Simulation summary

| Compound | Space group | Case | Method | Remark | E_form [eV] |
|---|---|---|---|---|---|
| monoclinic MgHg3Zn2S6 | Cm, monoclinic | neutral S vacancy (next to 3 Hg and 1 Mg), vs. pure elements, 36 atoms/cell | HSE06 hybrid DFT | - | 1.8 |
| tetragonal FeNi5P | P4/mmm, tetragonal | neutral P antisite on the Ni site (11-fold site), vs. pure elements, 28 atoms/cell | GAM | doubtful: it includes the strain energy of another functional's geometry | 1.2 |
| trigonal Sn2Sb2Te5 | P-3m1, trigonal | neutral H interstitial defect, vs. pure elements, 36 atoms/cell | r2SCAN meta-GGA | doubtful: it includes the strain energy of another functional's geometry | 1.3 |
| monoclinic Hg2Zn3Se5 | Cm, monoclinic | neutral Se interstitial, vs. pure elements, 30 atoms/cell | DFT-LDA | doubtful: it includes the strain energy of another functional's geometry | 1.2 |
| tetragonal MgLa2Sn9 | P4/mmm, tetragonal | neutral Mg antisite on the La site, vs. pure elements, 24 atoms/cell | PET-MAD-S 1.6 (machine-learned potential) | - | 2.6 |
| rhombohedral TaW4S9Te | R3m, rhombohedral | neutral Te antisite on the W site (site 1 of 4), vs. pure elements, 45 atoms/cell | rVV10 | - | 5.4 |
| CaInCl3 | Cmcm | neutral H interstitial, 30-atom cell, from the pure elements | rVV10 | - | 1.7 |
| triclinic Hf2ZrTiSe8 | P1, triclinic | neutral Se vacancy (site 8 of 8), vs. pure elements, 24 atoms/cell | vdW-DF2 | doubtful: it includes the strain energy of another functional's geometry | 3.1 |